DFT results

Calculations on polar orthorhombic (Pca21) Hf0.5Zr0.5O2 with Gd on 6.25% of the cation sites and compensating vacancies on 1.56% of the O sites ((111) film at +1% biaxial strain, one quasi-random Hf15Zr15Gd2O63 cell, lowest unconstrained path found for polarization reversal in 32 formula units) with r2SCAN meta-GGA (remark: not checked against measurements) yield a switching barrier of 30.4 meV per formula unit.
With LAK on r2SCAN geometries, we obtain for a Zn atom (bonded to 4 O at 1.93 to 2.10 Å) in InGaZnO4 (amorphous, quench rate = 270 K/ps) (no defects, quench #4) (remark: such values missed their lab check; a learned potential made the glass) a quadrupole coupling C_Q of ⁶⁷Zn of 26.4 MHz.
Calculations on a Pbcn Hf0.5Zr0.5O2 (100) slab in vacuum (6 cation layers) (indexed with a = 4.9 Å, b = 5.7 Å, c = 5.2 Å, alternating Hf/Zr layers, coverage of 2 H2O per 30 Å² surface cell on each side) with r2SCAN+rVV10 (remark: not checked against measurements) yield a mean bond length in cation layer 1 (counted from the surface, mean of both faces) of 2.082 Å, a mean bond length in cation layer 2 (counted from the surface, mean of both faces) of 2.087 Å and a mean bond length in cation layer 3 (counted from the surface, mean of both faces) of 2.088 Å.
With HSE06 + Boltzmann transport with a constant mean free path, we obtain for Y3In5 [Cmcm] (r2SCAN structure, axes b < a < c) (remark: the same calculation in r2SCAN missed its lab check; the mean Hall coefficient's sign depends on the scattering that is assumed) an ordinary weak-field Hall coefficient at 295 K (negative if electron-like) (field along a) of 1.77 ×10⁻¹⁰ m³/C, an ordinary weak-field Hall coefficient at 295 K (negative if electron-like) (field along b) of -1.34 ×10⁻¹⁰ m³/C, an ordinary weak-field Hall coefficient at 295 K (negative if electron-like) (field along c) of 0.344 ×10⁻¹⁰ m³/C and an ordinary weak-field Hall coefficient at 295 K (negative if electron-like) (averaged over directions) of 0.257 ×10⁻¹⁰ m³/C.
With a collision-limit estimate on CCSD(T)//PBE0-D3(BJ), we obtain for the gas-phase reaction BCl2I → BCl2 + I (remark: not checked against measurements) a log10 of an upper bound on the high-pressure rate constant in s⁻¹ (200 °C) of -19.8, a log10 of an upper bound on the high-pressure rate constant in s⁻¹ (300 °C) of -13.5 and a log10 of an upper bound on the high-pressure rate constant in s⁻¹ (400 °C) of -9.0.
With HSE06 on r2SCAN geometries, we obtain for an O atom (bonded to 1 In and 2 Ga; to 2 In and 2 Ga without the defect; 2.55 Å from the defect) at an O vacancy holding one H (charge -1; as H on metal; the missing O was bonded to 1 In and 2 Ga; nearest metals In at 1.5 Å, Ga at 1.7 Å, Ga at 2.7 Å, Ga at 3.5 Å and In at 3.7 Å) in amorphous InGaO_x (In/Ga = 1/1) (remark: such values missed their lab check; a learned potential made the glass; metals trap two of the electrons, and in HSE06 such forms are almost never as stable as charge +1; the sign means little, as η is near 1) a quadrupole coupling C_Q of ¹⁷O of 4.32 MHz.
With RPBE on rescaled rev-vdW-DF2 geometries, we obtain for F_Al in CoAl(110) (Al/Co-terminated, site depth 2.1 Å) (F displaced from the lattice site after relaxation) (remark: the same calculation in rev-vdW-DF2 missed its lab check on pure metals; magnetic, but relaxed without spin) a substitution energy (F taken from gaseous HF minus ½ H2, Al returned to solid Al) of 5.10 eV and a segregation energy (from the like site 4.1 Å deep, negative if this site is favored) of -0.42 eV.
Calculations on P on Si's site next to a vacancy of N in β-Si3N4 [P63/m] (charge -3, spin 1/2, on the N site with 3 Si at a mean 1.74 Å, about Cs symmetry, nucleus: P with 2 Si at 2.16 Å, part of the defect and with the most spin) with r2SCAN on HSE06 geometries (remark: its atoms moved far from the named sites) yield a net spin on the atom (in its Voronoi cell) of 0.534 electrons.
With RPBE on rescaled r2SCAN geometries, we obtain for a free-standing 1.17 nm thick (001) film of MoSi2 [I4/mmm] (9 atomic layers, both faces Si-terminated and cut 1.29 Å above the next Mo layer, with 9.7 O atoms/nm² adsorbed in an ordered layer on the top face) (remark: partly reconstructed from the ideal cut) a density of states at the Fermi level (per atom of the conductor) of 0.243 states/(eV atom).
With DD-RSH-CAM, we obtain for a molybdenum substitutional on cadmium (Mo_Cd) in wurtzite CdSe a highest stable charge of 2 e and a lowest stable charge of 0.00 e.
Calculations on a surface Al atom (bonded to 6 Ni and 3 Al, and to F of the adsorbate; 0.1 Å above the adsorbate-free surface's top heavy atom) beside reacted ClF3 (split into Cl (on Al and Ni) and 3 × F (on Al)) on pristine NiAl(110) (coverage 1.08 × 10¹⁴ cm⁻²) with r2SCAN on r2SCAN+rVV10 geometries (remark: other products may be lower) yield a Bader charge of Al (ground state) of 1.77 e and a Bader charge of Al (with the core hole, counting its charge) of 0.50 e.
Calculations on the gas-phase reaction MoO2F2 → MoOF2 + O with a collision-limit estimate on ωB97M(2)//PBE0-D3(BJ) with Lindemann falloff (remark: not checked against measurements) yield a log10 of an upper bound on the rate constant in s⁻¹ (300 °C, in 100 Pa of N2) of -40.2.
With ωB97M-V//ωB97X-D3(BJ), we obtain for the gas-phase oxygen atom transfer (OAT) reaction of Pt(CH3)2 with N2O forming PtO(CH3)2 and N2 (remark: this method missed its lab check on transition metals' reaction enthalpies) a reaction enthalpy at 298 K of -87.5 kJ/mol, a Gibbs energy of reaction at 100 °C and 1 bar of -86.5 kJ/mol, a Gibbs energy of reaction at 200 °C and 1 bar of -86.6 kJ/mol, a Gibbs energy of reaction at 300 °C and 1 bar of -87.0 kJ/mol and a Gibbs energy of reaction at 400 °C and 1 bar of -87.5 kJ/mol.
Calculations on the second transition state in the aqueous cleavage of the Si-O bond of Si(CH=CH2)(OH)2-OSiH3 (a cluster model of a low-k film or a silane's monolayer) by H3PO4 (3 further explicit waters, etchant at 1 mol/L, associative path; at this point: H transfer) with B3LYP-D4/C-PCM yield a Si-O distance (bond to the leaving group) of 1.842 Å and a magnitude of the imaginary frequency of 408 cm-1.
With r2SCAN ΔSCF on r2SCAN+rVV10 geometries, we obtain for a C atom (bonded to 3 H and C; 2.5 Å above the adsorbate-free surface's top heavy atom) of intact adsorbed acetylacetone (enol) on O(2×1)/Mo(110) with threefold-hollow adsorption at θ_O = 0.5 (coverage 0.89 × 10¹⁴ cm⁻²) (remark: its lab check passed, but had no case like this; at best metastable, as a reacted form is lower) a core-level C 1s binding energy (from the Fermi level, calibrated to one measured line) of 284.95 eV.
Calculations on the reaction P (second layer) + Si (top layer) → P (top layer) + Si (second layer) (direct exchange between the top two layers; the two bonded atoms swap places directly, with no adatom or vacancy to help) on adsorbate-free Si(001)-(2×1) strained biaxially by +3.0% in the surface plane (2.51 nm² supercell) with r2SCAN+rVV10 (remark: not checked against measurements; a bare dimer is flat rather than buckled in some state; on this stretched face a flat dimer may be lower) yield an activation barrier of 1.21 eV and a reverse barrier of 1.95 eV.